{"compound": "Cd3Zn2Se3Te2", "space_group": "Cm", "system": "-2.25% uniaxial strain parallel to [100]", "method": "GGA-PBEsol", "computed energy gap [eV]": 0.46}
{"compound": "Ag7Zr6F31", "space_group": "R-3", "system": "-0.5% uniaxial strain along [11-20]", "method": "evGW0@r2SCAN", "computed energy gap [eV]": 6.27}
{"compound": "TlNO2", "space_group": "P3_121", "system": "under biaxial strain of +2.4% in the (0001) plane, other dimensions fixed", "method": "RS-DDH", "computed energy gap [eV]": 4.07}
{"compound": "Sc2MnAuC", "space_group": "P4/mmm", "method": "PBEsol+SOC", "remark": "not the ground state", "computed energy gap [eV]": 0.00}
{"compound": "LaAlSiO", "space_group": "P6_3mc", "system": "under 2.5 GPa", "method": "HSE", "computed energy gap [eV]": 0.95}
{"compound": "SbS2", "space_group": "C2/m", "system": "starting from the C2 structure", "method": "TASK", "computed energy gap [eV]": 1.82}
{"compound": "NbW3S3Se5", "space_group": "P3m1", "system": "under 2 GPa", "method": "HSE06+D3(BJ)", "computed energy gap [eV]": 0.00}
{"compound": "Rb3VSeTe3", "space_group": "R3m", "system": "at the lattice parameters of Rb3NbSeTe3", "method": "DD-PBE0", "computed energy gap [eV]": 1.86}
{"compound": "PtInSi", "space_group": "P4/nmm", "system": "+0.75% uniaxial strain parallel to [110]", "method": "GGA-PBEsol", "computed energy gap [eV]": 0.00}
{"compound": "PdNiInSn", "space_group": "P4mm", "method": "rMS-RPBEl", "computed energy gap [eV]": 0.00}
{"compound": "HfRe2S3Se2Te", "space_group": "Cm", "method": "HSE", "computed energy gap [eV]": 0.78}
{"compound": "Ti4NbGa3", "space_group": "I4/mmm", "method": "LDA", "computed energy gap [eV]": 0.00}